* rhombohedral Li2OsCl6 [R-3], 2D sheet, 1-layer slab: HSE06 ionization potential 7.2 eV
* trigonal AgAlSe2 [P3m1], (11-20) facet, t_film = 3.7 Å: r²SCAN (remark: doubtful: the cells may differ in a second way, such as a distortion that only some of them made, so their differences needn't come from the stated change) computed band gap 2.8 eV [experiment: bulk AgAlSe2 (chalcopyrite, I-42d): band gap 2.55 eV]
* orthorhombic YVO3 [Pnma], (001) facet, t_film = 7.8 Å: r²SCAN work function 3.4 eV
* Fe2PtNi [R-3m], (10-10) surface, 5.3 Å film: HSE06 computed band gap 0.0 eV
* tetragonal Y3Ru2Zn [P4/mmm]: PBEsol (remark: without LO-TO splitting) highest zone-center phonon 214 cm-1
* tetragonal AgCu5Zn4 [P4/mmm], (101) facet, t_film = 11.4 Å: PBEsol work function 4.3 eV
* tetragonal Nb2Co2SiGe [P-4m2]: r²SCAN elastic Debye temperature 523.6 K
* triclinic FePdNi3 [P-1], (001) facet, t_film = 10.7 Å: HSE12s (remark: doubtful: it includes the strain energy of another functional's geometry) surface energy 1.4 J/m2
* antifluorite Mg2Ge [Fm-3m], Zr substituting for Mg, 1 in 16: r²SCAN lattice constant a 6.379 Å, mean distance from the doped site to its 4 nearest neighbours 2.753 Å, change in volume per atom 0.616 %
* Sr2CdTeO6 [C2/m]: HSE06 shortest distance between two atoms 1.920 Å
* LN-type ZnSnO3, P at the Zn position, 1 in every 8 substituted: MACE-MPA-0 (machine-learned potential) substitution energy 2.3 eV
* monoclinic Mg2GaAl2 [P2/m], (001) facet, t_film = 13.8 Å: r²SCAN surface energy 1.0 J/m2
* orthorhombic Ti5Ta5Si6 [Amm2], neutral Ta monovacancy (next to 5 Si, 6 Ta and 4 Ti), 32-atom cell, chemical potentials of the pure elements: HSE06 (remark: doubtful: it includes the strain energy of another functional's geometry) formation energy 3.4 eV
* Fe6GeGa [P-6m2]: MS-PBEl density of states within about 0.4 eV of the Fermi level 0.596 states/eV per atom, spin polarisation near the Fermi level -13.86 %, largest spin moment on one atom 2.261 μB
* tetragonal BaSr3Ta4Ir4 [I4mm]: PBEsol formation energy -0.3 eV/atom
* Ba3MnSn2O9 [P-3m1], Bi substituting for Sn, 1 in 4: PBEsol substitution energy 2.4 eV